Simulation summary

rigid-ion Morse (force field) run on Mg1 O2 Zn1 in P4/mmm, tetragonal, 3/3 superlattice finished: cell volume per atom = 9.3 Å3/atom
r2SCAN run on Mg3 S1 Se1 Te2 Zn1 in Pm, monoclinic, 2/2 superlattice finished: effective mass of electrons = 0.24 m0